{"formula": "W(110) (clean surface)", "case": "reaction HfCp(NMe2)3 → C11H22HfN3* + H* (by C-H scission; HfCp(NMe2)3 = (cyclopentadienyl)tris(dimethylamido)hafnium) at a full inhibitor layer of ethanol (bound by EtOH → C2H5O* + ½ H2; 6.7 per nm²), cell footprint 1.48 nm²", "xc": "r²SCAN+rVV10", "remark": "an unconfirmed saddle", "QTAIM charge of the reacting W atom at the transition state [e]": 0.15, "QTAIM charge of the reacting C atom at the transition state [e]": 0.52, "QTAIM charge of the reacting H atom at the transition state [e]": -0.31}